Computed values

rVV10 gives orthorhombic Ca2HfThBr12 [No. 25] a direction-averaged hole mass m_h (harmonic mean) of 0.999 m₀, a G_H of 11.78 GPa, a Young's modulus E in the Hill approximation of 30.80 GPa, a highest Γ-point phonon frequency of the simulation cell of 217.9 cm-1, an alloy formation enthalpy from the Pmma parent compounds CaThBr6 and CaHfBr6 of 13.96 meV per atom and a ν (Hill average) of 0.308.
HISS gives an ultrathin sheet of monoclinic SrPb2O2Cl2 [No. 12] (layer count 1) (remark: doubtful) a direction-averaged hole mass m_h (harmonic mean) of 7.687 m₀.
PBEsol predicts that KPH [P1] (remark: doubtful) has a direction-averaged hole mass m_h (harmonic mean) of 1.783 m₀.
optPBE-vdW predicts that tetragonal MnGe4Se5 [No. 79] (remark: doubtful: the gap is so narrow that the bands may be inverted) has a direction-averaged hole mass m_h (harmonic mean) of 0.193 m₀.
HLE17 gives monoclinic BiSbGa2O6 [No. 8] a direction-averaged hole mass m_h (harmonic mean) of 1.714 m₀.
r2SCAN+D3(BJ) predicts that rhombohedral SiSbSe3 [No. 148] has a direction-averaged hole mass m_h (harmonic mean) of 0.579 m₀, a G_H of 14.86 GPa, a Young's modulus E in the Hill approximation of 38.03 GPa, a C11 of 81.70 GPa, a C12 of 31.37 GPa and a C13 of 11.37 GPa.
HSE06 predicts that BaTiS4 [C2/c] (remark: doubtful) has a direction-averaged hole mass m_h (harmonic mean) of 1.107 m₀.
PBEsol predicts that triclinic KMgSbBr5Cl [No. 1] (remark: doubtful) has a direction-averaged hole mass m_h (harmonic mean) of 4.034 m₀.